Computed values

| Formula | Symmetry | System | Theory | Remark | Surface energy γ [J/m²] |
|---|---|---|---|---|---|
| Al7Ca3Mg2 | C2/m, #12 | (100) facet, thickness t = 13.8 Å | MS-B86bl | doubtful: it includes the strain energy of another functional's geometry | 0.78 |
| Ir4Sn6Zr | I-42m, #121 | (001) facet, thickness t = 14.4 Å | DFT (LDA) | doubtful: it includes the strain energy of another functional's geometry | 1.37 |
| BiGaTeO6 | P312 | (11-20) surface, 10.4 Å film | DFT (r2SCAN) | - | 1.15 |
| B2CS | I-42d, #122 | (110) facet, thickness t = 5.8 Å | DFT (PBEsol) | - | 1.84 |